## product complex of the gas-phase reaction Al(CH3CH(CH3)O)(CH3)2 + Si(OCH3)(OSiH3)3 → Al(OSi(OSiH3)3)(CH3)2 + CH3CH(CH3)OCH3, singlet; second reactant: a molecular model of a methoxy group; surface modeled: silica
ωB97X-D3(BJ) results
entropy change from the isolated reactants at 298 K and 1 bar: -241.8 J/(mol K)
net charge of the first reactant fragment from Hirshfeld population analysis: 0.18 e